TASK predicts that the (100) surface of CaRuSn (space group P4/nmm) (9.0 Å film) has a density of states within about 0.2 eV of the Fermi energy of 0.439 states/eV per atom.
HSE06 gives the (110) surface of Ba5Mg (space group C2/m) (thickness t = 8.3 Å) a density of states within about 0.2 eV of the Fermi energy of 1.239 states/eV per atom.
r²SCAN gives Al3PAs2 (space group C2/m) a calculated band gap of 0.00 eV.
r2SCAN+rVV10 gives MgFeIr2 (space group Fm-3m) a density of states within about 0.4 eV of the Fermi energy of 0.490 states/eV per atom, a spin polarisation in the vicinity of the Fermi level of 38.77 % and a maximum site-projected spin moment of 3.378 Bohr magnetons.